Calculated properties

1. Ni$_{4}$Cu$_{4}$Zn in I4/mmm, No. 139, substitutional Au impurity at the Cu site (AuCu), 1/12 substitution: HSE06 hybrid DFT average DOS within approximately ±0.4 eV of the Fermi level 0.504 states/eV per atom
2. MnCu$_{4}$Sn in Cm, No. 8, neutral Sn monovacancy (VSn), supercell of 36 atoms: r2SCAN meta-GGA average DOS within approximately ±0.4 eV of the Fermi level 0.312 states/eV per atom, spin polarization P close to the Fermi level -0.18 %, net μ$_{spin}$ per cell 0.393 μB, largest single-site spin moment (m$_{max}$) 4.369 μB
3. SnGeSi4 in P3m1: HSE06 hybrid DFT average DOS within approximately ±0.4 eV of the Fermi level 0.035 states/eV per atom
4. HfAg$_{3}$S$_{4}$ in P$\bar{4}$3m, No. 215, substitutional Sc impurity at the Hf site (ScHf), 1/4 substitution: HSE06 hybrid DFT average DOS within approximately ±0.4 eV of the Fermi level 0.643 states/eV per atom
5. Y$_{2}$Zn$_{6}$Ge$_{3}$ in P31m, No. 157, neutral Ge monovacancy (VGe), supercell of 33 atoms: HSE06 hybrid DFT average DOS within approximately ±0.4 eV of the Fermi level 0.207 states/eV per atom
6. rock-salt HfN in Fm-3m, Cu substituting for Hf, 1 in 27: DFT (PBEsol) (remark: doubtful) average DOS within approximately ±0.4 eV of the Fermi level 0.257 states/eV per atom
7. A15 V$_{3}$Pd: r2SCAN-L average DOS within approximately ±0.4 eV of the Fermi level 1.346 states/eV per atom
8. α′-Ag$_{3}$In, substitutional Rh impurity at the Ag site (RhAg), 1/24 substitution: HSE06 hybrid DFT (remark: doubtful: the average over energy may be far from the value at the Fermi level itself, and can even change the other way) average DOS within approximately ±0.4 eV of the Fermi level 0.290 states/eV per atom
9. epsilon-FeSi-type nickel monosilicide, substitutional Ir impurity at the Si site (IrSi), 1/16 substitution: r2SCAN+SOC average DOS within approximately ±0.4 eV of the Fermi level 0.322 states/eV per atom
10. NiCu2Al in I4/mmm: DFT-LDA average DOS within approximately ±0.4 eV of the Fermi level 0.433 states/eV per atom
11. ScTi2Ga4 in I4/mmm, neutral Sc-on-Ga antisite, 28-atom cell: MS-PBEl average DOS within approximately ±0.4 eV of the Fermi level 0.786 states/eV per atom
12. HfWN in P3m1, neutral Hf vacancy, 27-atom cell: DFT (PBEsol) average DOS within approximately ±0.4 eV of the Fermi level 0.417 states/eV per atom
13. Mg$_{4}$RhCu$_{3}$ in P4/mmm, No. 123: HSE12 average DOS within approximately ±0.4 eV of the Fermi level 0.317 states/eV per atom
14. Rh$_{3}$Co in P6$_{3}$/mmc, No. 194, neutral Rh monovacancy (VRh), supercell of 24 atoms: r2SCAN meta-GGA average DOS within approximately ±0.4 eV of the Fermi level 1.023 states/eV per atom, spin polarization P close to the Fermi level -13.37 %, net μ$_{spin}$ per cell 23.43 μB, largest single-site spin moment (m$_{max}$) 2.308 μB
15. Pt$_{5}$Pd$_{2}$Zn in Pbam, No. 55, substitutional Fe impurity at the Pd site (FePd), 1/8 substitution: r2SCAN meta-GGA average DOS within approximately ±0.4 eV of the Fermi level 0.933 states/eV per atom, spin polarization P close to the Fermi level -3.69 %, net μ$_{spin}$ per cell 6.215 μB, largest single-site spin moment (m$_{max}$) 3.557 μB
16. Al9NiPt5 in R3: GAM average DOS within approximately ±0.4 eV of the Fermi level 0.231 states/eV per atom, enthalpy of mixing ΔH$_{mix}$ from the P$\bar{3}$m1 end members Al$_{3}$Ni$_{2}$ and Al$_{3}$Pt$_{2}$ 8.534 meV/atom
17. SnGe in Cm, P substituting for Ge (site 4 of 4), 1 in 16: SOGGA average DOS within approximately ±0.4 eV of the Fermi level 0.233 states/eV per atom
18. MoRh$_{4}$Pt$_{4}$ in I4/mmm, No. 139, neutral antisite Rh on the Pt sublattice (RhPt), supercell of 27 atoms: v2-sregTM average DOS within approximately ±0.4 eV of the Fermi level 0.970 states/eV per atom
19. BaAgCuAs$_{2}$ in P4/nmm, No. 129: MS0 average DOS within approximately ±0.4 eV of the Fermi level 0.376 states/eV per atom
20. Nb$_{5}$Mo in P4/mmm, No. 123, substitutional Mn impurity at the Nb site (MnNb) (site 1 of 3), 1/20 substitution: HISS average DOS within approximately ±0.4 eV of the Fermi level 0.919 states/eV per atom
21. Hf$_{4}$SSe$_{6}$Te in P3m1, No. 156, substitutional As impurity at the Se site (AsSe) (site 6 of 6), 1/24 substitution: HSE06+D3(BJ) average DOS within approximately ±0.4 eV of the Fermi level 0.096 states/eV per atom
22. AlNb$_{2}$W$_{5}$ in Pm, No. 6: DFT (PBEsol) average DOS within approximately ±0.4 eV of the Fermi level 0.676 states/eV per atom, arithmetic mean of the Voigt and Reuss shear moduli 97.73 GPa, Young's modulus (Voigt–Reuss–Hill average) 259.7 GPa, highest zone-center phonon frequency of the computed cell 336.8 cm-1, VRH Poisson's ratio 0.329, longitudinal wave velocity of the polycrystalline aggregate 5.104 km/s
23. ScNi$_{4}$Cu in F$\bar{4}$3m, No. 216: r2SCAN meta-GGA average DOS within approximately ±0.4 eV of the Fermi level 0.912 states/eV per atom
24. dinickel germanide (Ni$_{2}$Ge) in P6$_{3}$/mmc, No. 194: optB86b-vdW average DOS within approximately ±0.4 eV of the Fermi level 0.566 states/eV per atom